Calculated properties

crystal, symmetry, case, functional, remark, result
B5N4P, I-4, +1.6% [001] uniaxial strain, GFN1-xTB (tight binding), -, energy relative to the unstrained structure 2.797 meV/atom; uniaxial tensile stress (negative in compression) 8.019 GPa
NiPtCu8, P4/m, -0.8% (001) biaxial strain, PBEsol, -, energy relative to the unstrained structure 0.682 meV/atom; average in-plane stress (σ_xx + σ_yy)/2 (tensile > 0) -1.308 GPa
CsRbAu2Te2Se4, C2, +0.5% uniaxial strain along [100], r2SCAN, -, energy relative to the unstrained structure 0.066 meV/atom; uniaxial tensile stress (negative in compression) 0.126 GPa
dehydroxylated pyrophyllite (Al2Si4O11), P-1, "+1.5% uniaxial strain along [010], other dimensions held", SevenNet-l3i5+D3(BJ) (machine-learned potential), -, energy relative to the unstrained structure 1.752 meV/atom; uniaxial tensile stress (negative in compression) 2.903 GPa
Si-III, -, -1.5% [001] uniaxial strain, MACE-MPA-0 (machine-learned potential), -, energy relative to the unstrained structure 1.412 meV/atom; uniaxial tensile stress (negative in compression) -1.609 GPa
ordered Mg0.125Cd0.875S0.125Se0.875, P3m1, -0.5% (0001) biaxial strain, r2SCAN, -, energy relative to the unstrained structure 0.363 meV/atom; average in-plane stress (σ_xx + σ_yy)/2 (tensile > 0) -0.419 GPa
β-Y2Si2O7, C2/m, -2% biaxial strain in the (001) plane, PBEsol, -, energy relative to the unstrained structure 6.811 meV/atom; average in-plane stress (σ_xx + σ_yy)/2 (tensile > 0) -4.255 GPa
beta-InSe, -, +2% [1-100] uniaxial strain, LDA, -, energy relative to the unstrained structure 1.823 meV/atom; uniaxial tensile stress (negative in compression) 1.191 GPa
HfZrS3Se, Pm, -1% uniaxial strain along [001], PET-OMat-S+D3(BJ) (machine-learned potential), -, energy relative to the unstrained structure 0.789 meV/atom; uniaxial tensile stress (negative in compression) -1.156 GPa
ordered Ba0.25Sr0.5Ca0.25Te, P2/m, "+1% biaxial strain parallel to (100), zero out-of-plane strain", PET-OMAD-S+D3(BJ) (machine-learned potential), -, energy relative to the unstrained structure 1.806 meV/atom; average in-plane stress (σ_xx + σ_yy)/2 (tensile > 0) 0.800 GPa
H3SBr, R3m, "+3% uniaxial strain along [1-100], other dimensions held", r²SCAN+D3(BJ), doubtful: it relaxed to a cell whose proportions differ from the given one's by over 8%, energy relative to the unstrained structure 1.590 meV/atom; uniaxial tensile stress (negative in compression) 1.082 GPa
LaCu4In, F-43m, +1% (001) biaxial strain, PBEsol, -, energy relative to the unstrained structure 1.349 meV/atom; average in-plane stress (σ_xx + σ_yy)/2 (tensile > 0) 1.306 GPa
Hf2GeS4Se2, Cm, "uniaxial ε_[010] = -1.5%, ε_⊥ = 0", r²SCAN+D3(BJ), -, energy relative to the unstrained structure 2.382 meV/atom; uniaxial tensile stress (negative in compression) -2.205 GPa
ordered Sc0.5Al0.5N, P4/mmm, "+1.6% biaxial strain parallel to (001), zero out-of-plane strain", PBEsol, -, energy relative to the unstrained structure 7.960 meV/atom; average in-plane stress (σ_xx + σ_yy)/2 (tensile > 0) 7.963 GPa
In6NP4As, R3, +1% (0001) biaxial strain, r²SCAN+rVV10, -, energy relative to the unstrained structure 2.267 meV/atom; average in-plane stress (σ_xx + σ_yy)/2 (tensile > 0) 1.501 GPa
B2NP, P-4m2, +1.2% (110) biaxial strain, PET-OMat-S (machine-learned potential), -, energy relative to the unstrained structure 3.872 meV/atom; average in-plane stress (σ_xx + σ_yy)/2 (tensile > 0) 5.950 GPa
HfTi4Mn, C2/m, -2.4% biaxial strain in the (001) plane, MACE-MPA-0 (machine-learned potential), -, energy relative to the unstrained structure 13.21 meV/atom; average in-plane stress (σ_xx + σ_yy)/2 (tensile > 0) -5.196 GPa
rhombohedral BaTiO3, R3m, -2.4% [1-100] uniaxial strain, PBEsol, -, energy relative to the unstrained structure 5.655 meV/atom; uniaxial tensile stress (negative in compression) -6.247 GPa
rhombohedral Bi2Te3, -, -1.2% [1-100] uniaxial strain, r²SCAN+D4, -, energy relative to the unstrained structure 0.838 meV/atom; uniaxial tensile stress (negative in compression) -0.617 GPa
BaCu2GeSe4, I222, +0.75% (001) biaxial strain, PET-MAD-S 1.6+D3(BJ) (machine-learned potential), -, energy relative to the unstrained structure 0.671 meV/atom; average in-plane stress (σ_xx + σ_yy)/2 (tensile > 0) 0.567 GPa
KInC2O6, R-3, -0.8% (0001) biaxial strain, TM, -, energy relative to the unstrained structure 0.603 meV/atom; average in-plane stress (σ_xx + σ_yy)/2 (tensile > 0) -0.775 GPa
InAl3Ga2N6, Cm, +1.5% (001) biaxial strain, PET-OMAD-S+D3(BJ) (machine-learned potential), -, energy relative to the unstrained structure 6.161 meV/atom; average in-plane stress (σ_xx + σ_yy)/2 (tensile > 0) 5.676 GPa
BaWF6, Fm-3m, +2% [001] uniaxial strain, PBEsol, -, energy relative to the unstrained structure 2.968 meV/atom; uniaxial tensile stress (negative in compression) 1.843 GPa
GaB2P3, P3m1, +1.6% (0001) biaxial strain, PBEsol, -, energy relative to the unstrained structure 5.681 meV/atom; average in-plane stress (σ_xx + σ_yy)/2 (tensile > 0) 4.161 GPa
ordered Sc0.25In0.25Al0.5N, P-4m2, +2.4% (001) biaxial strain, r2SCAN, -, energy relative to the unstrained structure 8.127 meV/atom; average in-plane stress (σ_xx + σ_yy)/2 (tensile > 0) 4.200 GPa
In7N2P4As, R3m, -2.25% [11-20] uniaxial strain, GFN1-xTB (tight binding), -, energy relative to the unstrained structure 2.343 meV/atom; uniaxial tensile stress (negative in compression) -1.342 GPa
cubic AlP, -, +3% (111) biaxial strain, WC, -, energy relative to the unstrained structure 20.46 meV/atom; average in-plane stress (σ_xx + σ_yy)/2 (tensile > 0) 5.102 GPa
Föppl-structure LiO, -, +1% (11-20) biaxial strain, PET-OMat-S+D3(BJ) (machine-learned potential), -, energy relative to the unstrained structure 0.941 meV/atom; average in-plane stress (σ_xx + σ_yy)/2 (tensile > 0) 1.888 GPa
corundum-type In2S3, -, +0.5% (10-10) biaxial strain, r2SCAN, -, energy relative to the unstrained structure 0.422 meV/atom; average in-plane stress (σ_xx + σ_yy)/2 (tensile > 0) 0.596 GPa
AlSCl, P3m1, +1.5% [1-100] uniaxial strain, rVV10, -, energy relative to the unstrained structure 1.291 meV/atom; uniaxial tensile stress (negative in compression) 1.174 GPa
ordered In0.25Ga0.5Al0.25As, Amm2, "uniaxial ε_[100] = -3%, ε_⊥ = 0", PBEsol, -, energy relative to the unstrained structure 8.612 meV/atom; uniaxial tensile stress (negative in compression) -3.928 GPa
BSeCl, Amm2, "uniaxial ε_[010] = +2%, ε_⊥ = 0", r²SCAN+D3(BJ), -, energy relative to the unstrained structure 0.421 meV/atom; uniaxial tensile stress (negative in compression) 0.266 GPa